First-principles data

DFT-HSE06 gives N on O's site near the interface of amorphous HfO2 on amorphous InGa3Zn2O8 (0.6 Å into the amorphous InGa3Zn2O8 from interface 1, at a site bonded to 1 Ga + 1 Hf + 1 Zn) (remark: one site in one model; a metastable level; the glass itself may hold the carrier; includes a wider rearrangement of the stack; not converged with the cell's size; an unsure charge correction; this method missed its lab check; includes rebonding) a vertical charge transition level above the VBM of amorphous InGa3Zn2O8 (charge +5 → +4) of 3.73 eV, a reorganization energy in the final charge state, q = +5 → +4 of 1.06 eV and a ΔQ (+5/+4) of 24.0 amu^½ Å.